Calculated properties

rev-vdW-DF2 run on an adatom of Cs on free-standing monolayer 2H-MoS2 (remark: a further charge may be stable) finished: stable charge state at midgap Fermi level = 1 e
r²SCAN+rVV10 run on Zr adatom defect in free-standing monolayer MoTe₂ (2H phase) finished: stable charge state at midgap Fermi level = 1 e
dielectric-dependent range-separated hybrid r²SCAN run on freestanding 2H-WS₂ (monolayer, 2% biaxial tensile strain) with one adsorbed Ni atom finished: stable charge state at midgap Fermi level = 0.00 e, largest stable q (signed) = 1 e, lower end of the range of stable charges = 0.00 e
HSE06 run on monolayer puckered SnSe (free-standing) containing Si_Sn finished: stable charge state at midgap Fermi level = 0.00 e, largest stable q (signed) = 2 e, lower end of the range of stable charges = 0.00 e
HSE06 run on freestanding 2H-WSe₂ (monolayer, 4% biaxial tensile strain) with one adsorbed W atom finished: stable charge state at midgap Fermi level = 0.00 e, largest stable q (signed) = 1 e, lower end of the range of stable charges = 0.00 e
r²SCAN+rVV10 run on single Ga-for-B substitution adjacent to adsorbed atomic hydrogen in a monolayer of hexagonal BN in vacuum finished: stable charge state at midgap Fermi level = -1 e
HSE06 run on adatom of Zr on free-standing monolayer ZrNCl (β) (remark: a further charge may be stable) finished: stable charge state at midgap Fermi level = 2 e, largest stable q (signed) = 2 e, lower end of the range of stable charges = 0.00 e
dielectric-dependent range-separated hybrid r²SCAN run on aluminum ad-atom on a free-standing GaTe sheet one layer thick finished: stable charge state at midgap Fermi level = 1 e, largest stable q (signed) = 1 e, lower end of the range of stable charges = -1 e
HSE06 run on single Ni atom adsorbed on free-standing puckered GeS monolayer finished: stable charge state at midgap Fermi level = 0.00 e, largest stable q (signed) = 1 e, lower end of the range of stable charges = -1 e
r²SCAN+rVV10 run on N adatom on freestanding monolayer 1T-PtS₂ finished: stable charge state at midgap Fermi level = 0.00 e